intermetallic Pd6CuAl2(100) slab (Fmmm, no. 69), 6.0 Å thick layer by HSE12s => theoretical band gap 0.0 eV